## O2-type LiCoO2
r²SCAN+U results
C_Q(⁷Li): 0.025 MHz

## trigonal LiYMo3O8 (P3m1)
r²SCAN+U results
C_Q(⁷Li): 0.205 MHz

## Li2NiO3 (C2/m)
r²SCAN+U results
C_Q(⁷Li): 0.184 MHz